First-principles data

Q: What does r2SCAN on r2SCAN+rVV10 geometries give for one H2 molecule in organosilicate glass (SiCOH) with two methyl groups to three Si (modelled as Si27C18O45H54) (at one cell's bottleneck, centred 2.01 Å from the nearest atom of the undisturbed glass, closest contact H to H 2.38 Å) (remark: not checked against measurements; the glass is a bond-switching model; the top is approximate, as no saddle converged)?
A: The permeation activation energy E_P (maximum along the most favorable pathway through the glass, measured from the free gas) is 0.08 eV and the percolation barrier for diffusion through the glass, measured from the deepest site is 0.10 eV.

Q: What does r2SCAN on r2SCAN+rVV10 geometries give for one Ne atom in amorphous SiO2 of low density (at one cell's bottleneck, in a ring of 9 Si and 9 O atoms, centred 2.68 Å from the nearest atom of the undisturbed glass, closest contact Ne to O 2.74 Å) (remark: not checked against measurements; the glass is a bond-switching model)?
A: The permeation activation energy E_P (maximum along the most favorable pathway through the glass, measured from the free gas) is 0.01 eV and the percolation barrier for diffusion through the glass, measured from the deepest site is 0.07 eV.